First-principles data

Compound; Space group; Case; Theory; Remark; Result
HgBiAsSe; R3m; -; r²SCAN; -; volume 33.0 Å³/atom
ScRh2Ga; Cmcm; -; HSE; -; calculated band gap 0.00 eV
K2PbCd2Te4; C2/m; -; MACE-MPA-0+D3(BJ) (machine-learned potential); -; volume 34.4 Å³/atom
K3GaH2F4; C2/m; -; GGA-PBEsol; -; hole mass (harmonic mean over directions) 2.474 m_e
Sr2ScAuO6; Fm-3m; -; HSE; -; calculated band gap 3.15 eV
CaCd2P2; P-3m1; +2% biaxial strain in the (0001) plane; GGA-PBEsol; without LO-TO splitting; highest zone-center phonon frequency 249 cm-1
MgCd2Hg2S5; R3m; -; HSE; -; calculated band gap 1.42 eV
delafossite AgInO2; R-3m; -1% biaxial strain in the (11-20) plane; GAM; -; mean electron effective mass 0.26 m_e
AlMo3; Immm; -; EAM (force field); without LO-TO splitting; highest zone-center phonon frequency 315 cm-1
KAuH3; I4/mmm; -; vdW-DF2; -; lowest optical phonon at the zone centre (negative if imaginary) 56.54 cm⁻¹
Fe2Pt3Mn2; C2/m; -; HSE; not the ground state; calculated band gap 0.00 eV
SnSi7C3Ge5; R3m; +1.5% shear strain between [1-100] and [11-20]; r²SCAN; -; "mean distance to the nearest neighbour 2.132 Å; shortest distance from Si to its first shell of neighbours 1.889 Å; longest distance from Si to its first shell of neighbours 2.376 Å"
SnPb2Si13; P-42m; +2.4% biaxial strain in the (001) plane; GFN1-xTB (tight binding); -; volume 25.1 Å³/atom
Ag2HgGeSe2Te2; C2; -; evGW@r2SCAN; -; calculated band gap 0.55 eV
Mn2B; I4/mcm; -3% uniaxial strain along [100]; DFT-LDA; -; density of states within about 0.2 eV of the Fermi level 0.845 states/eV per atom
EuCa6; R-3; +2.4% biaxial strain in the (0001) plane; GGA-PBEsol; -; strain normal to the (0001) plane -0.422 %
NbRuIr2; P4/mmm; -; r²SCAN; -; formation energy -0.56 eV/atom
Ga5As2Sb3; I-4m2; +2.4% uniaxial strain along [110], other dimensions held; HSE; -; calculated band gap 0.55 eV
IrCo4Rh2; R3m; -; MACE-MPA-0 (machine-learned potential); without LO-TO splitting; highest zone-center phonon frequency 245 cm-1
H4Hg2N2BrCl; Pmm2; +1.2% biaxial strain in the (001) plane; LAK; -; calculated smallest direct gap 2.800 eV
NaS; Cmce; +0.75% shear strain between [100] and [010]; DFT-LDA; -; calculated smallest direct gap 1.712 eV
IrCuZnGa; I-4m2; -; DFT-LDA; -; "density of states within about 0.2 eV of the Fermi level 0.317 states/eV per atom; mean Fermi velocity 7.151 10⁵ m/s"
ScAl3N4; R3m; -0.75% biaxial strain in the (11-20) plane; HSE; -; "calculated smallest direct gap 4.477 eV; energy relative to the unstrained cell 1.706 meV/atom; mean in-plane stress, positive in tension -3.071 GPa"
SrNb2O6; P-31m; -2.4% biaxial strain in the (0001) plane, other dimensions held; GGA-PBEsol; doubtful; hole mass (harmonic mean over directions) 1.258 m_e